First-principles data

When Mn<sub>i</sub> in Si (charge +2, spin 5/2, about Td symmetry, nucleus: Si with 4 Si at 2.35 to 2.43 Å and 1 Mn at 2.48 Å, 2.48 Å from the atom with the most spin, mean of 4 alike) is calculated with PBEsol on HSE06 geometries, the spin density integrated over the atom's Voronoi cell is 0.095 electrons.
When Pt<sub>Si</sub> in quartz (SiO<sub>2</sub>) (P3<sub>2</sub>21, No. 154) (charge +1, spin 1/2, about C2 symmetry, nucleus: Si with 4 O at 1.59 to 1.68 Å, 3.13 Å from the atom with the most spin, mean of 2 alike) is calculated with r2SCAN on HSE06 geometries (remark: the ground state is unsure), the spin density integrated over the atom's Voronoi cell is 0.001 electrons.
When Mo on Hf's site in monoclinic HfO2 (P21/c) (charge -2, spin 1, about C1 symmetry, nucleus: Mo with 6 O at 2.06 to 2.36 Å, part of the defect and with the most spin) is calculated with HSE06 (remark: this charge is never the stable one), the spin density integrated over the atom's Voronoi cell is 1.794 electrons, the s-orbital spin population in the atom's PAW sphere is 0.005 electrons, the p-orbital spin population in the atom's PAW sphere is -0.003 electrons, the N<sub>d</sub>↑ − N<sub>d</sub>↓ in the atom's PAW sphere is 1.575 electrons and the f component of the site's PAW-sphere spin magnetisation is 0.001 electrons.
When Co<sub>Si</sub> in 4H-SiC (4H polytype, charge -2, spin 3/2, on the hexagonal site of Si, about C3v symmetry, nucleus: Si with 4 C at 1.83 to 1.90 Å, 3.07 Å from the atom with the most spin, mean of 3 alike) is calculated with PBEsol on HSE06 geometries, the spin density integrated over the atom's Voronoi cell is 0.022 electrons.
We ran HSE06 on Mn<sub>Si</sub> in beta-Si<sub>3</sub>N<sub>4</sub> (charge +1, spin 1, about Cs symmetry, nucleus: Si with 4 N at 1.72 to 1.77 Å, 3.11 Å from the atom with the most spin, mean of 2 alike) and found that its spin density integrated over the atom's Voronoi cell is 0.007 electrons, its s-orbital spin population in the atom's PAW sphere is 0.001 electrons, its p-orbital spin population in the atom's PAW sphere is 0.004 electrons and its N<sub>d</sub>↑ − N<sub>d</sub>↓ in the atom's PAW sphere is 0.001 electrons.
We ran DD-PBE0 on HSE06 geometries on Re<sub>Ga</sub> in InGaZnO<sub>4</sub> (P2/m, No. 10) (Ga and Zn ordered in rows, charge +3, spin 1/2, about Cs symmetry, nucleus: In with 6 O at 2.11 to 2.36 Å, 3.72 Å from the atom with the most spin, mean of 2 alike) and found that its spin density integrated over the atom's Voronoi cell is 0.001 electrons.